When CH3NC(CH3)NC* → CH2NC(CH3)NC* + H* on Ru(0001) is calculated with harmonic transition-state theory on r2SCAN+rVV10//rev-vdW-DF2 (remark: the same calculation in rev-vdW-DF2 missed its lab check on barriers), the log10 of the forward rate constant in s⁻¹ (200 °C) is 9.8, the log10 of the forward rate constant in s⁻¹ (300 °C) is 10.3, the log10 of the forward rate constant in s⁻¹ (400 °C) is 10.7 and the log10 of the backward rate constant in s⁻¹ (300 °C, per site at unit coverages) is 6.2.
We ran harmonic transition-state theory on r2SCAN+rVV10//rev-vdW-DF2 on the elementary step N2H4* → NH2NH* + H* on NH-covered Rh(111) with 7.9 preadsorbed NH per nm² (1.01 nm² cell) (remark: the same calculation in rev-vdW-DF2 missed its lab check on clean surfaces' barriers; the layer rearranges into a higher form than its reference, and a lower one may exist; the slab's lower magnetic state isn't used) and found that its log10 of the forward rate constant in s⁻¹ (200 °C) is 1.9, its log10 of the forward rate constant in s⁻¹ (300 °C) is 3.9, its log10 of the forward rate constant in s⁻¹ (400 °C) is 5.3, its log10 of the backward rate constant in s⁻¹ (300 °C, per site at unit coverages) is 8.8 and its log10 of the reaction probability per collision from the gas (300 °C, if the layer doesn't block it) is -6.8.